Calculated properties

| Formula | Case | Functional | Remark | Result |
|---|---|---|---|---|
| bare TiN(100) | reaction [C4H9S]* + TiI4 → I* + [C4H9S]TiI3* at a full inhibitor layer of butanethiol (bound by BuSH → C4H9S* + ½ H2; 5.6 per nm²), less one molecule per cell,, 1.78 nm² cell, gas at 10 Pa | transition-state theory on optB88-vdW//r2SCAN+rVV10 | not checked against measurements; from a constrained structure, not a true saddle; in the adsorbed product the ligand only bridges to the surface; other bonds change too; the product can fall back, so it assumes a further step that takes 1 s; the reference layer relaxed to a lower form; the top is only an upper limit; the top may be a constrained point on the way into the layer; the top of the way in, as none of the reaction's own was located; with estimated vibrations | log10 of the net turnover frequency in s⁻¹ at 250 °C, neglecting competing reactions -22.8; log10 of the net turnover frequency in s⁻¹ at 400 °C, neglecting competing reactions -20.7; log10 of the net turnover frequency in s⁻¹ at 550 °C, neglecting competing reactions -19.4 |
| W (110), bare | reaction Si(OH)(OtBu)3 → Si(OtBu)3* + OH* (Si(OH)(OtBu)3 = tris(tert-butoxy)(hydroxy)silane) at a full inhibitor layer of (dimethylamino)trimethylsilane (bound by SiMe3(NMe2) → SiC5H14N* + ½ H2; 2.0 per nm²), less one molecule per cell,, 1.48 nm² periodic slab, gas held at 10 Pa | transition-state theory on rev-vdW-DF2//r2SCAN+rVV10 | not checked against measurements; the product can fall back, so it assumes a further step that takes 1 s; with estimated vibrations | log10 of the net turnover frequency in s⁻¹ at 150 °C, neglecting competing reactions -6.3; log10 of the net turnover frequency in s⁻¹ at 250 °C, neglecting competing reactions -8.1; log10 of the net turnover frequency in s⁻¹ at 350 °C, neglecting competing reactions -9.5 |